double perovskite Ba2ZnMoO6; PBEsol; arithmetic mean of the Voigt and Reuss shear moduli 63.25 GPa; VRH-averaged elastic modulus E 165.2 GPa; C11 198.8 GPa; C12 113.5 GPa; C44 82.37 GPa
LiNbRuSi (F-43m, #216); LDA; arithmetic mean of the Voigt and Reuss shear moduli 97.74 GPa; VRH-averaged elastic modulus E 252.4 GPa; C11 282.6 GPa; C12 160.9 GPa; C44 134.3 GPa
Ca4SbSe2Cl (I4/mmm, #139), using the Ca4AsSe2Cl cell parameters; r2SCAN; arithmetic mean of the Voigt and Reuss shear moduli 33.03 GPa; VRH-averaged elastic modulus E 82.46 GPa; C11 139.5 GPa; C12 20.52 GPa; C13 19.49 GPa
Ir2InB (Cmcm, #63); PET-OMat-S (machine-learned potential); arithmetic mean of the Voigt and Reuss shear moduli 39.79 GPa; VRH-averaged elastic modulus E 112.1 GPa; Poisson's ratio ν_H in the Hill approximation 0.409; aggregate compressional wave velocity V_P 4.143 km s⁻¹; speed of sound (shear waves, polycrystal) 1.626 km s⁻¹; Debye temperature from elastic constants 227.3 K
In2SnS4 (Cmcm, #63); MACE-MPA-0 (machine-learned potential); arithmetic mean of the Voigt and Reuss shear moduli 23.92 GPa; VRH-averaged elastic modulus E 63.12 GPa; Poisson's ratio ν_H in the Hill approximation 0.319; aggregate compressional wave velocity V_P 4.259 km s⁻¹; speed of sound (shear waves, polycrystal) 2.194 km s⁻¹; Debye temperature from elastic constants 258.1 K
CuAgCrO4 (I-4, #82); PET-MAD-S 1.6 (machine-learned potential); arithmetic mean of the Voigt and Reuss shear moduli 9.18 GPa; VRH-averaged elastic modulus E 26.30 GPa; C11 84.58 GPa; C12 55.07 GPa; C13 62.45 GPa; C33 63.65 GPa
Zr2PdAuGa4 (Amm2, #38); MACE-MPA-0 (machine-learned potential); arithmetic mean of the Voigt and Reuss shear moduli 50.61 GPa; VRH-averaged elastic modulus E 133.7 GPa; Poisson's ratio ν_H in the Hill approximation 0.321; aggregate compressional wave velocity V_P 4.597 km s⁻¹; speed of sound (shear waves, polycrystal) 2.361 km s⁻¹; Debye temperature from elastic constants 303.3 K
TlGaF6 (R-3, #148); SevenNet-0 (machine-learned potential); arithmetic mean of the Voigt and Reuss shear moduli 21.46 GPa; VRH-averaged elastic modulus E 50.20 GPa; C11 48.50 GPa; C12 -0.75 GPa; C13 21.97 GPa; C33 58.18 GPa